First-principles data

Within rev-vdW-DF2, an ultrathin sheet of SnGeSeTe (+0.8% uniaxial strain along a shortest lattice vector) (remark: doubtful) is found to have an electron affinity of 3.49 eV.
TiO$_{2}$ [I4$_{1}$/amd] (on the lattice of HfO2) was studied in HSE06, where its calculated energy band gap equals 3.14 eV. Experimentally, TiO2 (TiO2(B)) has a band gap of 3.0 eV (n-type).
GaB$_{2}$N$_{2}$P [P3m1] (at 8 GPa) was studied in MACE-MPA-0 (machine-learned potential), where its cell volume per atom equals 9.3 A^3/atom.
Within rev-vdW-DF2, PbSnI$_{4}$ [R$\bar{3}$m] is found to have a harmonic mean of the directional hole effective masses of 0.849 m_0, a G$_{VRH}$ of 6.96 GPa, an isotropic Young's modulus in the Voigt–Reuss–Hill (VRH) scheme of 17.90 GPa, a second-order elastic constant C$_{11}$ of 25.85 GPa and a second-order elastic constant C$_{12}$ of 9.64 GPa.
TlInN$_{2}$ [Cm] (+4.5% shear strain between [001] and [010]) was studied in AM05, where its elastic strain energy equals 4.747 meV/atom and its shearing stress equals 2.059 GPa.
Cd$_{2}$Zn$_{6}$S$_{6}$TeSe [Pm] was studied in HSE06@PBE, where its calculated smallest direct gap equals 1.504 eV.
KGaSiO$_{4}$ [P6$_{3}$] was studied in HSE06@PBE, where its calculated energy band gap equals 5.80 eV.
Within PW91, Li$_{3}$SeS$_{2}$ [P4/mmm] (at 10 GPa) is found to have a mean density of states in a window of roughly ±0.2 eV centred on E$_{F}$ of 0.260 states/eV per atom.
MoMnN [F222] was studied in r²SCAN (remark: doubtful), where its mean density of states in a window of roughly ±0.4 eV centred on E$_{F}$ equals 0.427 states/eV per atom, its DOS spin polarization near E$_{F}$ equals 21.00 % and its maximum atom-resolved spin moment equals 3.126 Bohr magnetons.
Nb$_{2}$WMoS$_{8}$ [Pmm2] (+3% uniaxial strain along [100]) was studied in PBE+D3(BJ) (remark: doubtful), where its mean density of states in a window of roughly ±0.4 eV centred on E$_{F}$ equals 0.439 states/eV per atom.
WNb$_{3}$Se$_{7}$Te [P3m1] was studied in vdW-DF2 (remark: doubtful), where its mean density of states in a window of roughly ±0.4 eV centred on E$_{F}$ equals 0.607 states/eV per atom.
Within MACE-MPA-0 (machine-learned potential), SrAl2HfO6 [Imm2] (remark: without LO-TO splitting) is found to have a highest-frequency Γ mode without LO–TO splitting of 763 cm^-1.